A (001) slab of Ca$_2$Si$_5$N$_8$ (Cc, #9) was studied in r2SCAN (remark: may be polar), where its surface energy γ equals 2.20 J/m^2.
Within PBEsol, a (11$\bar{2}$0) slab of BaAl$_5$ (P6/mmm, #191) is found to have a surface energy γ of 0.93 J/m^2.
A (100) slab of Mn$_6$Fe$_7$ (P$\bar{1}$, #2) was studied in r2SCAN, where its surface energy γ equals 2.01 J/m^2.
Within PBEsol, a (10$\bar{1}$0) slab of θ-tantalum(III) nitride is found to have a surface energy γ of 3.04 J/m^2.
Within r²SCAN+rVV10, a (1$\bar{1}$0) slab of CaAs$_2$P (P$\bar{1}$, #2) is found to have a surface energy γ of 0.69 J/m^2.
Within r2SCAN, a (211) slab of MgZrGa$_2$ (P4/mmm, #123) is found to have a surface energy γ of 1.33 J/m^2.
A (100) slab of Ba$_2$Zn$_3$F$_{10}$ (C2/m, #12) was studied in r2SCAN, where its surface energy γ equals 0.59 J/m^2.
Within r2SCAN, the (110) surface of LaCuTeS (P21/c) is found to have a surface energy γ of 0.55 J/m^2.